Relaxed structures from a DFT study of the gas-phase silylation SnCl2 + Si2Cl6 → Sn(SiCl3)Cl + SiCl4

They can include metastable forms and fragments. Learned potentials proposed many of the starting structures.

A free molecule (4 Cl, 1 Si and 1 Sn atoms, singlet), relaxed in ωB97X-D3(BJ):
6
pbc="F F F"
Sn -1.647 -1.014 0.937
Cl 0.168 -2.069 1.994
Cl -0.96 1.905 -1.515
Si 0.022 0.476 -0.412
Cl 1.007 -0.738 -1.738
Cl 1.41 1.44 0.734

The products' complex (8 Cl, 2 Si and 1 Sn atoms, singlet), relaxed in ωB97X-D3(BJ):
11
pbc="F F F"
Sn -0.571 -2.279 -0.14
Cl 1.256 -3.213 1.037
Cl -2.569 0.791 -0.173
Cl -2.441 2.369 2.723
Si -1.351 1.535 1.254
Cl -0.294 -0.023 2.036
Cl -0.077 2.864 0.466
Si 1.135 -0.784 -1.464
Cl 0.256 0.666 -2.631
Cl 2.576 0.152 -0.355
Cl 2.08 -2.078 -2.753
